Calculated properties

Within SCAN, the point defect B_C (next to 5 Ti and 1 Zr) in tetragonal ZrTiCN in P4mm, tetragonal (site fraction 1/8) is found to have a N(E) within ~0.4 eV of E_F of 0.229 states/eV per atom.
The (001) surface plane of orthorhombic BaCl2 in Pnma, orthorhombic (14.0 Å slab) was studied in PBEsol, where its electron affinity χ equals 1.52 eV.
A sheet of In2SeS in R3m (2 layers) was studied in PET-OMAD-S+D3(BJ) (machine-learned potential), where its cleavage energy equals 0.50 J m-2.
Pt substituting for Co in hcp Co in P63/mmc (6.25% Pt) was studied in r²SCAN, where its N(E) within ~0.4 eV of E_F equals 0.786 states/eV per atom, its electron spin polarization in an energy window around E_F equals -69.15 %, its cell spin magnetic moment equals 26.53 μ_B and its max. atomic spin moment m_s equals 1.819 μ_B.
The (010) surface plane of orthorhombic PtTiSi in Pnma, orthorhombic (9.4 Å slab) was studied in r2SCAN+SOC, where its calculated bandgap energy equals 0.00 eV.
tetragonal Na6AsPS8 in P-4, tetragonal was studied in PBEsol (remark: doubtful: the cell is unstable against strain in DFT), where its Voigt–Reuss–Hill shear modulus equals 7.73 GPa, its Young's modulus (Voigt–Reuss–Hill average) equals 21.07 GPa and its ν_VRH equals 0.363.
B2 CoAl in Pm-3m was studied in PBEsol, where its mean atomic volume equals 11.2 Å3/atom.
Within r2SCAN+rVV10, the (100) surface plane of orthorhombic TiSi in Cmmm, orthorhombic (5.4 Å slab) is found to have a N(E) within ~0.2 eV of E_F of 0.825 states/eV per atom.